Simulation summary

GGA-PBEsol predicts that MnAl in Pm-3m (+0.75% uniaxial strain along [111]) has an electronic density of states near the Fermi level (within about 0.2 eV) of 1.054 states/eV per atom, a mean Fermi speed of 2.629 10⁵ m/s, a DOS spin polarization near E_F of -83.08 %, a maximum spin magnetic moment on a single atom of 1.852 μB, an energy difference ΔE with respect to the unstrained lattice of 0.549 meV atom⁻¹ and an axial stress under uniaxial loading (tensile positive) of 2.013 GPa. Experiment gives unstrained MnAl (τ, P4/mmm) an ordered moment of 1.94 μB (for Mn).
GGA-PBEsol predicts that Ce3Co2Zn2 in C2/m (at 3 GPa) has an electronic density of states near the Fermi level (within about 0.2 eV) of 1.577 states/eV per atom.
r²SCAN-L predicts that CaMgPt4 in F-43m (on the lattice of CaMgNi4) has an electronic density of states near the Fermi level (within about 0.2 eV) of 0.689 states/eV per atom.
LDA gives PtAu2InBi in P3m1 an electronic density of states near the Fermi level (within about 0.2 eV) of 0.427 states/eV per atom.